Computed values

According to DD-PBE0 on HSE06 geometries, Be on Ga's site next to Li on Ga's site in beta-Ga2O3 (C2/m) (charge -2, spin 1/2, on the Ga site with 4 O at a mean 1.84 Å and the Ga site with 6 O at a mean 2.00 Å, about C1 symmetry, nucleus: Ga with 4 O at 1.81 to 1.86 Å, 3.37 Å from the atom with the most spin) (remark: the isotropic part lacks core polarization) has a gallium-69 contact hyperfine constant of -6.33 MHz and an anisotropic part (A∥ − a$_{iso}$)/2 of the ⁶⁹Ga hyperfine interaction of 0.45 MHz.
According to HSE, a Nb$_{Ga}$ center in wurtzite gallium mononitride (charge 0, spin 1, about C3v symmetry, nucleus: Ga with 4 N at 1.93 to 1.96 Å, 3.32 Å from the atom with the most spin, mean of 3 alike) (remark: the isotropic part lacks core polarization) has a gallium-69 contact hyperfine constant of 35.3 MHz and an anisotropic part (A∥ − a$_{iso}$)/2 of the ⁶⁹Ga hyperfine interaction of 1.52 MHz.